Simulation summary

| compound | case | functional | remark | transition level ε(2+/3+) measured from the VBM [eV] | transition level ε(2+/3+) measured down from the CBM [eV] |
|---|---|---|---|---|---|
| 3C-SiC | yttrium atom occupying a carbon lattice site (YC) | DFT-HSE06 | not checked against measurements | 1.09 | 1.13 |